Calculated properties

According to r2SCAN with semicore states, an O atom (bonded to 1 In, 1 Ga and 1 Zn at 1.86 to 2.13 Å) in underdense amorphous InGaZnO4 of density 5.24 g/cm³ (pristine, quenched model 8) (remark: such values missed their lab check; a learned potential made the glass) has a ¹⁷O quadrupolar coupling constant C_Q of 3.12 MHz.